DFT results

crystal	space group	method	resistivity times mean free path along worst axis [×10⁻¹⁶ Ω m²]	spin polarisation of current [%]
orthorhombic lanthanum rhodium silicide (La4RhSi3)	Pmm2	DFT-r2SCAN	78.0	6
monoclinic cerium samarium nitride (Ce5SmN6)	C2/m	DFT-r2SCAN	20.7	-56